Computed values

- AgScS2 (R-3m): r2SCAN ΔE_f -1.40 eV per atom